Simulation summary

cubic silicon [Fd-3m], constant hydrostatic P = 4 GPa, tension ∥ [100], other σ_ij relaxed, σ and ε referenced to the state under P alone by r2SCAN → distance between the Si-Si neighbours that the load stretches most (at 0% tensile strain) 2.326 Å, distance between the Si-Si neighbours that the load stretches most (at 1% tensile strain) 2.329 Å, distance between the Si-Si neighbours that the load stretches most (at 2.5% tensile strain) 2.335 Å, distance between the Si-Si neighbours that the load stretches most (at 5% tensile strain) 2.345 Å, distance between the Si-Si neighbours that the load stretches most (at 7.5% tensile strain) 2.356 Å, distance between the Si-Si neighbours that the load stretches most (at 10% tensile strain) 2.369 Å
tetragonal tungsten disilicide [I4/mmm], C11b-type, sheared along [100] on the (001) plane, remaining stresses relaxed to zero by r2SCAN → distance between the Si-Si neighbours that the load stretches most (at 17.5% shear strain) 2.826 Å, distance between the Si-Si neighbours that the load stretches most (at 21% shear strain) 2.875 Å
cubic cobalt disilicide [Fm-3m], fluorite-type structure, in uniaxial strain normal to (100), lateral lattice held by r2SCAN (remark: run without spin, though a magnetic state lies lower at the highest stress) → distance between the Si-Si neighbours that the load stretches most (at 0% tensile strain) 2.656 Å, distance between the Si-Si neighbours that the load stretches most (at 1.2% tensile strain) 2.688 Å, distance between the Si-Si neighbours that the load stretches most (at 3% tensile strain) 2.736 Å, distance between the Si-Si neighbours that the load stretches most (at 6% tensile strain) 2.816 Å, distance between the Si-Si neighbours that the load stretches most (at 9% tensile strain) 2.895 Å, distance between the Si-Si neighbours that the load stretches most (at 12% tensile strain) 2.975 Å